Computed values

a shorted capacitor of wurtzite AlN (0001) between Al(111) electrodes, 6 cation planes thick, fcc Al strained to fit the film, abrupt single-domain model
functional: r2SCAN+rVV10
remark: the same calculation in HSE06 missed its lab check; the film is so thin that its interfaces distort its middle; an electrode reconstructed
electron barrier height for polarization directed away from the interface: 2.26 eV
φBn at the interface where P points from the film into the electrode: 2.36 eV
hole barrier Φh at the interface with negative bound polarization charge: 2.67 eV
hole Schottky barrier height with polarization pointing toward the interface: 2.57 eV

YCu2Ge2 (I4/mmm), r2SCAN structure
functional: r2SCAN + SOC
ballistic-limit conductance per cross-sectional area, current crossing the (001) plane: 0.413 ×10¹⁵ S/m²
ballistic-limit conductance per cross-sectional area, current crossing the (100) plane: 0.418 ×10¹⁵ S/m²
ballistic-limit conductance per cross-sectional area, current crossing the (110) plane: 0.402 ×10¹⁵ S/m²
ballistic-limit conductance per cross-sectional area, current crossing the (101) plane: 0.421 ×10¹⁵ S/m²
ballistic-limit conductance per cross-sectional area, current crossing the (111) plane: 0.407 ×10¹⁵ S/m²

gaseous MoBr2(CO), name: dibromo(carbonyl)molybdenum
functional: r2SCAN-D4//ωB97X-D3(BJ)
triplet energy relative to the quintet (without ZPE): 0.05 eV

Mo(110), with half a layer of O in threefold hollows (2×1), F atom (bonded to 2 Mo of the surface; one of 2 alike) of reacted SF6 (split into F3S (on O) and 3 × F (on Mo)), coverage 0.89 per nm²
functional: r2SCAN on r2SCAN+rVV10 geometries
remark: other products may be lower
Bader charge on F in the ground state: -0.69 e
Bader charge of F with the core hole (hole charge included): -0.04 e
adsorbate Bader electron gain in the core-hole state (overstates charge transfer): 0.39
difference between the highest and lowest initial-state F 1s shifts of like atoms: 0.19 eV

the gas-phase ion-pair formation e⁻ + Cu(OMe) → Cu⁻ + OCH3⁺ (rearranged) + e⁻
functional: B2GP-PLYP-D3(BJ)//ωB97X-D3(BJ)
remark: not checked against measurements
thermochemical onset at 0 K: 8.61 eV

amorphous SiO₂ surface bearing 4.1 OH per square nanometre, etch step (*O)3Si(OH) + HI(g) → (*O)3SiI + H2O(g) (HI replacing OH), at one SiO₄ unit with initial-state Si–O distances of 1.59, 1.61, 1.64 and 1.65 Å, lateral cell area 1.45 nm²
functional: rev-vdW-DF2//r2SCAN+rVV10
remark: not checked against measurements; one patch of a glass that a learned potential made; one site of one small amorphous model; the surface is metastable, as it has a lower form
E_ads before reaction (negative = bound): -0.37 eV
energy of reaction between the separated reactants and the separated products: 0.76 eV
reaction energy from the separated reactants to the adsorbed products, before desorption: 0.15 eV
energy change on desorption of the gaseous product: 0.61 eV

thermal ALD of Ru on Ru(0001) from alternating pulses of (η5-C5H5)Ru(CO)2(C2H5) and HCOOH, doses: 10 Pa for 2 s then 100 Pa for 10 s, with 5 s purges
functional: a mean-field microkinetic model on RPBE//rev-vdW-DF2 (worse than guessing on published processes)
remark: this model missed its lab check; the model has no sink for the precursor's carbon, so any that stays limits growth; self-limited growth
net areal density of Ru atoms added per cycle at 400 °C: 0.41 atoms/nm²

a-In–Ga–Zn–O with cation ratio In:Ga:Zn = 1:3:6, O atom (bonded to 2 Ga and 1 Zn; 3.23 Å from the defect) at interstitial H (charge -1; as a hydroxyl; nearest metals Zn at 2.4 Å, Ga at 2.4 Å, Zn at 2.6 Å, Ga at 2.9 Å and Zn at 3.2 Å)
functional: DFT-r2SCAN
remark: such values missed their lab check; a learned potential made the glass; it may ionize in a larger cell; metals trap two of the electrons, and in HSE06 such forms are almost never as stable as charge +1
¹⁷O quadrupolar coupling constant C_Q: 6.11 MHz
ηQ: 0.33

β-silicon nitride, Al atom occupying a Si lattice site (Al_Si), charge 0, spin 1/2, about Cs symmetry, nucleus: N with 3 Si at 1.74 to 1.76 Å, 2.82 Å from the atom with the most spin, mean of 2 alike
functional: r2SCAN on HSE06 geometries
CQ(¹⁴N): -1.27 MHz
local spin population from Voronoi analysis: 0.114 electrons

the reaction SiH3OCH(CH3)2* → CH3CH(CH3)O* + SiH3* on Si-terminated C54-TiSi2(111)
functional: harmonic transition-state theory on RPBE//rev-vdW-DF2
remark: a lower path, on which other bonds change too, may exist; the barrier may be too low, as DFT didn't follow the whole path; DFT didn't follow the whole path; the reactant is unbound in this method, so this means little
log10(kf/s⁻¹) at 200 °C: 0.2
log10(kf/s⁻¹) at 300 °C: 2.2
log10(kf/s⁻¹) at 400 °C: 3.5

gas-phase reaction InMe2(iBu) → InMe2 + iBu
functional: CCSD(T)//PBE0-D3(BJ)
remark: not checked against measurements
bond-breaking enthalpy at 298 K: 256.7 kJ mol⁻¹

α-alumina, N atom occupying an O lattice site (N_O), charge 0, spin 1/2, about C2 symmetry, nucleus: O with 4 Al at 1.86 to 1.97 Å, 2.87 Å from the atom with the most spin, mean of 2 alike
functional: r2SCAN on HSE06 geometries
remark: in a test radical the isotropic part was over 25% off the all-electron value
¹⁷O isotropic hyperfine coupling constant: -3.92 MHz
¹⁷O anisotropic hfi parameter (A∥ − a)/2: -2.70 MHz